Computed values

We ran ωB97X-D3(BJ) on the HfCl<sub>4</sub> + SiH<sub>2</sub>I<sub>2</sub> → HfCl<sub>3</sub>I + SiH<sub>2</sub>ClI TS (ligand exchange, gas phase) (on the singlet potential energy surface) and found that its length of the forming Si–Cl bond is 2.31 Å and its MBO of the forming Si–Cl bond is 0.68.